{"compound": "Ti4ZnInO2", "space_group": "P-6m2", "method": "r2SCAN", "mean density of states in a window of roughly ±0.2 eV centred on EF [states/eV per atom]": 0.668}
{"compound": "ZrPdNiSi2", "space_group": "I-4m2, No. 119", "method": "PBEsol", "mean density of states in a window of roughly ±0.2 eV centred on EF [states/eV per atom]": 0.611, "shear modulus (VRH average) [GPa]": 73.34, "modulus of elasticity (Hill average) [GPa]": 193.7, "c11 [GPa]": 241.6, "c12 [GPa]": 128.6, "c13 [GPa]": 150.0}